Computed values

## TaZrSb [I4/mmm]
r2SCAN results
magnetic moment: 0.00 μ_B/atom

## RuLa3Ge3 [C2/m]
r2SCAN results
rigidity modulus: 38 GPa
elastic modulus (E): 97 GPa

## Zr3Ru [I-42m]
r2SCAN results
cell volume per atom: 20.6 Å³/atom

## GaInAg2S4 [I-4]
an optimally tuned hybrid (PBE-based) results
short-range HFX fraction αSR (tuned): 27.1 %
mean-square spread of the Wannier orbital chosen for optimal tuning: 2.17 Å²